[AM05] ScGaB2N4 [Amm2], +1% uniaxial strain along [010]: calculated band-gap energy = 1.91 eV
[LDA] MgCdZn2O4 [Pm], -1% uniaxial strain along [001]: calculated smallest valence-to-conduction band gap at the same k-point = 0.725 eV
[PET-MAD-S 1.6 (machine-learned potential)] ScIn3N4 [Pm-3m]: V/N = 12.3 A^3/atom
[GGA-PBE] TiSn3S7Se, 2D slab: calculated band-gap energy = 0.53 eV
[r²SCAN] Hf2NbTi3C6 [C2/m], -3.6% biaxial strain in the (001) plane: V/N = 10.5 A^3/atom
[LDA] PbSi5C6 [P3m1], -3.6% biaxial strain in the (0001) plane: V/N = 10.4 A^3/atom
[HSE06@PBE] ordered In1.5Ga0.5O3 [R3]: calculated band-gap energy = 2.97 eV
[PET-OMat-S (machine-learned potential)] TiNbCo4 [F-43m] (remark: without LO-TO splitting): highest optical phonon frequency at Γ = 359 cm⁻¹